Calculated properties

Task: estimate the r2SCAN molecular dynamics result for a primary knock-on oxygen atom in indium gallium zinc oxide (InGaZnO4) (layered, Ga/Zn-ordered structure, axes b < a < c, bonded to 2 Ga and 2 Zn, 182-atom cell at 0 K, kicked about 3° off [-100], 58° from pointing at a bonded neighbour, on a line that passes 0.5 Å from the Ga atom 3.9 Å ahead) (remark: may be off, as a trajectory didn't conserve energy well).
Answer: farthest excursion of the struck atom (after a recoil of 22.6 eV) 4.14 Å and farthest excursion of the struck atom (after a recoil of 24.8 eV) 4.28 Å

Q: What does r2SCAN molecular dynamics give for a recoiling Sb atom in GaSb in F-43m (bonded to 4 Ga, 144-atom cell at 0 K, kicked along [0.75 0.4 1], 54° from pointing at a bonded neighbour, on a line that passes 1.4 Å from the Sb atom 4.1 Å ahead)?
A: The farthest excursion of the struck atom (after a recoil of 6.91 eV) is 2.35 Å, the farthest excursion of the struck atom (after a recoil of 8.29 eV) is 2.61 Å, the farthest excursion of the struck atom (after a recoil of 9.95 eV) is 2.94 Å, the farthest excursion of the struck atom (after a recoil of 11.9 eV) is 3.61 Å, the farthest excursion of the struck atom (after a recoil of 13.1 eV) is 4.89 Å and the farthest excursion of the struck atom (after a recoil of 14.3 eV) is 5.60 Å.

Task: estimate the r2SCAN molecular dynamics result for a primary knock-on antimony atom in Sb2Te3 (Bi2Te3-type, 6 Te nearest neighbours, 140 atoms, 0 K, lattice fixed at r2SCAN+rVV10, PKA launched about 3° off [11-20], 43° away from a bonded neighbour, passing 0.2 Å from the Sb atom lying 4.3 Å ahead).
Answer: farthest excursion of the struck atom (after a recoil of 6.91 eV) 2.22 Å, farthest excursion of the struck atom (after a recoil of 7.57 eV) 2.70 Å and farthest excursion of the struck atom (after a recoil of 8.29 eV) 2.72 Å

Task: estimate the r2SCAN molecular dynamics result for a primary knock-on oxygen atom in Si2N2O (sinoite structure, axes c < b < a, PKA bonded to 2 Si, 200-atom supercell, 0 K, recoil about 3° off [010] and 74° from the nearest bond direction, impact parameter 1.6 Å to the Si atom 0.4 Å ahead).
Answer: farthest excursion of the struck atom (after a recoil of 11.9 eV) 2.03 Å, farthest excursion of the struck atom (after a recoil of 14.3 eV) 2.39 Å, farthest excursion of the struck atom (after a recoil of 17.2 eV) 3.37 Å, farthest excursion of the struck atom (after a recoil of 18.8 eV) 5.66 Å and farthest excursion of the struck atom (after a recoil of 20.6 eV) 6.08 Å

Task: estimate the r2SCAN molecular dynamics result for a primary knock-on arsenic atom in aluminum arsenide (AlAs) in F-43m (coordination 4 Al, 144-atom box, 0 K, recoil angle ≈3° to [110] and 33° to a PKA-to-neighbor bond vector, impact parameter b = 0.2 Å for As 4.0 Å ahead).
Answer: farthest excursion of the struck atom (after a recoil of 20.6 eV) 3.56 Å, farthest excursion of the struck atom (after a recoil of 24.8 eV) 4.74 Å, farthest excursion of the struck atom (after a recoil of 29.7 eV) 5.15 Å, farthest excursion of the struck atom (after a recoil of 32.6 eV) 5.15 Å and farthest excursion of the struck atom (after a recoil of 35.7 eV) 5.31 Å

Q: What does r2SCAN molecular dynamics give for a recoiling Ga atom in InGaAs2 (CuAu-ordered zinc blende structure, bonded to 4 As, 144-atom cell at 0 K, kicked along [0.32 -1 -0.62], 23° from pointing at a bonded neighbour, on a line that passes 1.0 Å from the As atom 2.3 Å ahead)?
A: The farthest excursion of the struck atom (after a recoil of 6.91 eV) is 1.58 Å, the farthest excursion of the struck atom (after a recoil of 8.29 eV) is 1.91 Å, the farthest excursion of the struck atom (after a recoil of 9.95 eV) is 2.26 Å, the farthest excursion of the struck atom (after a recoil of 11.9 eV) is 2.60 Å, the farthest excursion of the struck atom (after a recoil of 14.3 eV) is 2.83 Å and the farthest excursion of the struck atom (after a recoil of 17.2 eV) is 3.01 Å.

Task: estimate the r2SCAN molecular dynamics result for a primary knock-on phosphorus atom in gallium phosphide (GaP) in F-43m (144-atom cell, T = 0 K, struck atom bound to 4 Ga atoms, initial momentum tilted about 3° from [-1-1-1] and 3° from the direction of a bonding partner, Ga atom 2.4 Å forward along the recoil axis at a lateral offset of 0.1 Å) (remark: the pseudopotentials are a few % off in the closest collision).
Answer: farthest excursion of the struck atom (after a recoil of 13.1 eV) 1.86 Å and farthest excursion of the struck atom (after a recoil of 14.3 eV) 1.93 Å